Simulation summary

According to PBEsol, a sheet of NbSTe (remark: doubtful) has a work function of 5.0 eV. At the WC level, cubic Li₂AgBi (space group No. 216) (+1% uniaxial strain along [001]) shows a density of states within about 0.2 eV of the Fermi level of 0.066 states/eV per atom.